Simulation summary

rev-vdW-DF2 predicts that solid Os(C9H12)(C6H10)(CO) (C9H12 has SMILES C1=CC2CC=CC(C1)C2, C6H10 has SMILES C=C(C)C(=C)C) (molecular crystal, P-1 symmetry, primitive-cell Z = 2, hypothetical structure with the Ru analogue as template) (remark: this method missed its lab check on differences between like compounds; melting and decomposition are ignored; this method overstates metal-organics' vapor pressures, on average over tenfold; this functional's sublimation energies depend on the pseudopotentials) has a log10 of the vapor pressure in Pa (25 °C) of -2.8, a log10 of the vapor pressure in Pa (75 °C) of -0.1, a log10 of the vapor pressure in Pa (125 °C) of 1.9, a log10 of the vapor pressure in Pa (175 °C) of 3.5 and a sublimation temperature at a vapor pressure of 1 Torr of 403 K. r²SCAN+rVV10//rev-vdW-DF2 predicts that solid Zn2(C9H18NO)2(Et)2 (C9H18NO has SMILES CC1(C)CCCC(C)(C)N1[O-]) (molecular crystal, space group P-1, 1 formula unit per primitive cell, an ordered model of a disordered crystal) (remark: the same calculation in rev-vdW-DF2 missed its lab check on differences between like compounds; melting and decomposition are ignored) has a log10 of the vapor pressure in Pa (25 °C) of -6.6, a log10 of the vapor pressure in Pa (125 °C) of -0.3, a log10 of the vapor pressure in Pa (175 °C) of 1.7, a log10 of the vapor pressure in Pa (225 °C) of 3.4 and a sublimation temperature at a vapor pressure of 1 Torr of 459 K. r²SCAN+rVV10//rev-vdW-DF2 predicts that bulk crystalline indium acetylacetonate [In(acac)3] (molecular crystal, P21/c symmetry, primitive-cell Z = 4, hypothetical structure with the Cr analogue as template) (remark: the same calculation in rev-vdW-DF2 missed its lab check on differences between like compounds; melting and decomposition are ignored; a very soft mode may overstate the entropy and pressure) has a log10 of the vapor pressure in Pa (75 °C) of -0.8, a log10 of the vapor pressure in Pa (125 °C) of 1.8 and a log10 of the vapor pressure in Pa (175 °C) of 3.9. rev-vdW-DF2 predicts that Rh4F20 in the solid state (molecular solid, P21/c, 2 f.u. per primitive cell) (remark: this method missed its lab check on differences between like compounds; melting and decomposition are ignored; the crystal's vibrations may need more k-points; a free molecule has an imaginary mode; a free molecule's electronic state is unsure; this functional's sublimation energies depend on the pseudopotentials) has a log10 of the vapor pressure in Pa (50 °C) of 0.2. PBE0-D4//rev-vdW-DF2 gives solid Mg(tmeda)(hfac)2 (molecular solid, C2/c, 2 f.u. per primitive cell) (remark: the same calculation in rev-vdW-DF2 missed its lab check on differences between like compounds; melting and decomposition are ignored; this method overstates metal-organics' vapor pressures, on average over tenfold) a log10 of the vapor pressure in Pa (25 °C) of 2.1, a log10 of the vapor pressure in Pa (50 °C) of 3.4, a log10 of the vapor pressure in Pa (100 °C) of 5.4, a log10 of the vapor pressure in Pa (150 °C) of 7.0 and a sublimation temperature at a vapor pressure of 1 Torr of 298 K.